First-principles data

Calculations on a neutral Pd-on-Ni antisite in SrPdNiZn (space group R3m) (32-atom cell) with HSE12 yield a density of states N(E) averaged over approximately E_F ± 0.4 eV of 0.293 states/eV per atom.

Calculations on neutral antisite copper on the tin sublattice in Ag2CuSn (space group No. 123) (supercell of 32 atoms) with HSE06 yield a density of states N(E) averaged over approximately E_F ± 0.4 eV of 0.231 states/eV per atom.

With optB88-vdW, we obtain for tin on the antimony site (next to 3 Ag) in AgAuBa2Sb2 (space group No. 187) (1/8 substitution) a density of states N(E) averaged over approximately E_F ± 0.4 eV of 0.266 states/eV per atom.

Calculations on W substituting for Mo in TiMoNi2Al4 (space group Pmm2) (1 in 4) with r²SCAN+rVV10 yield a density of states N(E) averaged over approximately E_F ± 0.4 eV of 0.619 states/eV per atom.

With PBEsol, we obtain for sodium on the titanium site in CsCl-type RuTi (12.5% Na doping) a density of states N(E) averaged over approximately E_F ± 0.4 eV of 0.493 states/eV per atom.

Calculations on TaW2MoSe8 (space group Cm) with N12 yield a density of states N(E) averaged over approximately E_F ± 0.4 eV of 0.290 states/eV per atom.

Calculations on neutral antisite tin on the sulfur sublattice in SSe3SnTa (space group No. 156) (supercell of 24 atoms) with LDA yield a density of states N(E) averaged over approximately E_F ± 0.4 eV of 0.379 states/eV per atom.

Calculations on Cu8In3Sn (space group No. 8) with HSE12 yield a density of states N(E) averaged over approximately E_F ± 0.4 eV of 0.140 states/eV per atom.

Calculations on Al3La2Pt4Sc (space group No. 115) with r2SCAN yield a density of states N(E) averaged over approximately E_F ± 0.4 eV of 0.685 states/eV per atom.

Calculations on indium on the silicon site in Si3Ti5 (space group No. 193) (1/12 substitution) with HISS yield a density of states N(E) averaged over approximately E_F ± 0.4 eV of 0.388 states/eV per atom.

With HISS, we obtain for neutral antisite molybdenum on the iridium sublattice in CuIrMo6 (space group No. 200) (supercell of 32 atoms) a density of states N(E) averaged over approximately E_F ± 0.4 eV of 0.733 states/eV per atom.

With r²SCAN-L, we obtain for Mg2P2Pd5 (space group No. 123) a density of states N(E) averaged over approximately E_F ± 0.4 eV of 0.245 states/eV per atom.

Calculations on a neutral O vacancy (next to 2 Mg and 4 Ni) in Mg5CuNi2O8 (space group P4/mmm) (32-atom cell) with r2SCAN yield a density of states N(E) averaged over approximately E_F ± 0.4 eV of 0.132 states/eV per atom, a spin polarization around the Fermi energy of 0.26 %, a total magnetic moment per cell of 5.272 μB and a maximum site-projected spin moment of 1.469 μB.

Calculations on Ge2Pt2Zn3 (space group No. 194) with HSE06 yield a density of states N(E) averaged over approximately E_F ± 0.4 eV of 0.237 states/eV per atom.

With PBEsol, we obtain for zinc on the copper site in Co7Cu (space group No. 225) (1/4 substitution) a density of states N(E) averaged over approximately E_F ± 0.4 eV of 1.206 states/eV per atom, a spin polarization around the Fermi energy of -65.64 %, a total magnetic moment per cell of 44.4 μB and a maximum site-projected spin moment of 1.648 μB.

With PBEsol, we obtain for neutral antisite cobalt on the platinum sublattice in B2CoFe2Pt (space group No. 42) (supercell of 36 atoms) a density of states N(E) averaged over approximately E_F ± 0.4 eV of 0.828 states/eV per atom, a spin polarization around the Fermi energy of -39.19 %, a total magnetic moment per cell of 32.43 μB and a maximum site-projected spin moment of 2.148 μB.

Calculations on Rh4GaAl3 (space group P4/mmm) with rMS-RPBEl yield a density of states N(E) averaged over approximately E_F ± 0.4 eV of 0.338 states/eV per atom.

Calculations on indium on the gallium site in GaRhY (space group No. 62) (1/8 substitution) with r2SCAN yield a density of states N(E) averaged over approximately E_F ± 0.4 eV of 0.552 states/eV per atom.

Calculations on Ta substituting for Zr (site 1 of 4) in HfZr4MoN6 (space group P3m1) (1 in 16) with r2SCAN yield a density of states N(E) averaged over approximately E_F ± 0.4 eV of 0.332 states/eV per atom.

Calculations on a neutral C interstitial in LaScNi10 (space group Pmmm) (24-atom cell) with r²SCAN+rVV10 yield a density of states N(E) averaged over approximately E_F ± 0.4 eV of 0.867 states/eV per atom, a spin polarization around the Fermi energy of -40.52 %, a total magnetic moment per cell of 5.77 μB and a maximum site-projected spin moment of 0.522 μB.

With r2SCAN, we obtain for Ga substituting for Pt (next to 5 S and 1 Se) in Pt4S3Se3Te2 (space group P1) (1 in 8) a density of states N(E) averaged over approximately E_F ± 0.4 eV of 0.226 states/eV per atom.

With r2SCAN, we obtain for Ga6Mg5Zn (space group No. 71) a density of states N(E) averaged over approximately E_F ± 0.4 eV of 0.316 states/eV per atom.

Calculations on boron on the carbon site (site 1 of 3) in C5MoTi4 (space group No. 166) (1/20 substitution) with r2SCAN yield a density of states N(E) averaged over approximately E_F ± 0.4 eV of 0.242 states/eV per atom.

With HSE06, we obtain for cadmium on the tungsten site in monoclinic P2W (1/12 substitution) a density of states N(E) averaged over approximately E_F ± 0.4 eV of 0.214 states/eV per atom.

With r2SCAN, we obtain for neutral antisite aluminum on the ytterbium sublattice in Al2Ga2Yb (space group No. 139) (supercell of 25 atoms) (remark: doubtful) a density of states N(E) averaged over approximately E_F ± 0.4 eV of 0.987 states/eV per atom.

Calculations on Co2FeNi (space group No. 160) with optB88-vdW yield a density of states N(E) averaged over approximately E_F ± 0.4 eV of 1.150 states/eV per atom, a spin polarization around the Fermi energy of -43.21 % and a maximum site-projected spin moment of 2.397 μB.

With HSE06, we obtain for gallium on the indium site in Au2In2Ni3 (space group No. 166) (25% Ga doping) (remark: doubtful: this method may have relaxed the cell to another structure than the given one) a density of states N(E) averaged over approximately E_F ± 0.4 eV of 0.360 states/eV per atom.

Calculations on neutral antisite barium on the titanium sublattice in Ba2O5Ti2 (space group No. 123) (supercell of 36 atoms) with PBEsol yield a density of states N(E) averaged over approximately E_F ± 0.4 eV of 0.332 states/eV per atom.

With r²SCAN+SOC, we obtain for NbO4Ti (space group No. 8) (remark: doubtful: the result may have an error that comes from the set-up or the analysis) a density of states N(E) averaged over approximately E_F ± 0.4 eV of 0.488 states/eV per atom.

With HSE06, we obtain for a neutral Mo-on-Te antisite (site 2 of 4) in TaMo3S4Te4 (space group Pm) (24-atom cell) a density of states N(E) averaged over approximately E_F ± 0.4 eV of 0.072 states/eV per atom.

Calculations on a neutral carbon interstitial defect in MnPd8 (space group No. 139) (supercell of 27 atoms) with r2SCAN yield a density of states N(E) averaged over approximately E_F ± 0.4 eV of 0.853 states/eV per atom, a spin polarization around the Fermi energy of -6.00 %, a total magnetic moment per cell of 16.6 μB and a maximum site-projected spin moment of 4.112 μB.

Calculations on Au6Ba2GaZn (space group No. 166) with HSE06 yield a density of states N(E) averaged over approximately E_F ± 0.4 eV of 0.369 states/eV per atom.